When Ge at the bcc Mo Σ5 (310)[001] symmetric tilt GB (most energetically favourable site, 1 impurity atom per 0.78 nm²) is calculated with r²SCAN, the shortest Ge-Mo distance from the solute is 2.54 Å, the Bader charge of the Ge solute is -0.61 e and the V_Voronoi of the Ge solute is 16.3 Å³.